1. ZrCl3 (P63/mcm), +1.6% biaxial strain in the (0001) plane: DFT (LDA) E(ε) − E(0) 1.398 meV per atom, average in-plane stress (tensile positive) 0.582 GPa
2. orthorhombic CuGaO2 (Cmc21, No. 36), external pressure of 10 GPa: DFT (PBE) (remark: doubtful) density of states within about 0.2 eV of the Fermi energy 0.075 states/eV per atom
3. InGa2PBi2 (I-4m2): rev-vdW-DF2 density of states within about 0.2 eV of the Fermi energy 0.156 states/eV per atom
4. trigonal TaReS2Te2 (P3m1, No. 156), (0001) in-plane biaxial strain of -0.75%: r2SCAN+rVV10 density of states within about 0.2 eV of the Fermi energy 0.824 states/eV per atom
5. orthorhombic ordered Ga0.5Al0.5P0.5As0.5 (Pmm2, No. 25): GW (G₀W₀@PBE) calculated smallest direct gap 2.078 eV
6. rhombohedral ordered OsGe0.25Si0.75 (R3, No. 146), (11-20) in-plane biaxial strain of -3%: DFT (PBEsol) (remark: doubtful: the gap is so narrow that the bands may be inverted) me* 0.78 m₀
7. rhombohedral W3Zr2N5 (R-3m, No. 166): DFT (PBEsol) (remark: doubtful: it includes the strain energy of another functional's geometry) ΔEf -1.02 eV/atom
8. orthorhombic Pb3Sb (Pmmm, No. 47): DFT (PBEsol) crystal density 10.51 g/cc, mean NN distance 3.441 Å, unit-cell parameter a 4.837 Å, b-axis length 4.896 Å, c-axis lattice parameter 4.959 Å, average distance from the Pb site to its 6 nearest neighbors 3.449 Å
9. trigonal ZrTi2N3 (P-3m1, No. 164), (0001) in-plane biaxial strain of -1.5%: DFT (PBEsol) out-of-plane strain normal to (0001) 1.209 %
10. monoclinic In2NSb (Cm, No. 8), uniaxial strain ∥ [100]: -3.6%, transverse dimensions constant: DFT (LDA) density of states within about 0.2 eV of the Fermi energy 0.167 states/eV per atom
11. monoclinic KCoMo2O8 (C2/m, No. 12): PBE+U unit-cell parameter a 9.892 Å, b-axis length 5.727 Å, c-axis lattice parameter 7.302 Å, β angle of the conventional unit cell 91.80 degrees
12. tetragonal ThCu2Sn2 (P4/nmm, No. 129), (001) in-plane biaxial strain of -2%: DFT (r2SCAN) unit-cell parameter a 4.352 Å, c-axis lattice parameter 10.78 Å, crystal density 9.709 g/cc, mean NN distance 2.707 Å, minimum first-shell coordination distance d_min of Th 3.311 Å, longest Th–neighbour distance in the first coordination sphere 3.526 Å
13. L12 PdCu3 (Pm-3m), started as Pm-3m: DFT (PBEsol) calculated Eg 0.00 eV; vs experiment: PdCu3 (Fm-3m): band gap 0 eV (a metal, no gap)
14. tetragonal Sc3Si2N3O4 (I-4m2, No. 119): DFT (r2SCAN) calculated smallest direct gap 2.603 eV
15. hexagonal ordered Hg3P0.5As0.5 (P-6m2, No. 187), fixed Hg6PSb cell: DFT (LDA) density of states within about 0.2 eV of the Fermi energy 0.493 states/eV per atom
16. monoclinic Ag5CuSn2 (Pm, No. 6), -2.4% uniaxial deformation along [001]: PBE+D3 density of states within about 0.2 eV of the Fermi energy 0.266 states/eV per atom
17. tetragonal NaBiTi2O6 (P4/mmm, No. 123): SevenNet-l3i5 (machine-learned potential) (remark: without LO-TO splitting) maximum zone-center phonon frequency (no LO-TO splitting) 769 1/cm
18. rhombohedral CdCu4S5 (R3m, No. 160): PET-OMAD-S (machine-learned potential) ΔEf -0.25 eV/atom
19. tetragonal CaLaAlO4 (I4mm, No. 107): SevenNet-0 (machine-learned potential) ΔEf -3.22 eV/atom
20. CoPd3Ni2 (C2/m), -4.5% uniaxial strain along [001], other dimensions held: EAM (force field) E(ε) − E(0) 23.87 meV per atom, σ_uniaxial (tensile > 0) -13.58 GPa
21. CrWB2 (Amm2), +2.4% biaxial strain in the (100) plane: DFT (PBEsol) density of states within about 0.2 eV of the Fermi energy 0.656 states/eV per atom, Fermi-surface average of vF 3.813 10⁵ m/s, average in-plane stress (tensile positive) 14.25 GPa
22. cubic CsCaH3 (Pm-3m, No. 221), (111) plane strained biaxially by +2%, remaining dimensions unchanged: HSE06@PBE calculated smallest direct gap 4.249 eV
23. orthorhombic FeCo2Pt (Pmmm, No. 47): DFT (PBEsol) unit-cell parameter a 2.607 Å, b-axis length 3.521 Å, c-axis lattice parameter 5.191 Å, crystal density 12.85 g/cc, mean NN distance 2.471 Å
24. zinc-blende AlSb: MACE-MPA-0 (machine-learned potential) shear modulus (VRH average) 25.01 GPa, Young's modulus (Voigt–Reuss–Hill average) 64.93 GPa, single-crystal elastic constant C11 76.27 GPa, single-crystal elastic constant C12 42.36 GPa, single-crystal elastic constant C44 32.45 GPa, VRH Poisson's ratio 0.298; vs experiment: shear modulus 31.1 GPa (zincblende, isotropic polycrystal average), Young's modulus 79.4 GPa (zincblende, isotropic polycrystal average), C11 89.39 GPa (sphalerite, 300 K, ultrasonic wave propagation), C12 43 GPa, C44 41.55 GPa (sphalerite, 300 K, ultrasonic wave propagation), Poisson's ratio 0.26 (polycrystal, 298 K)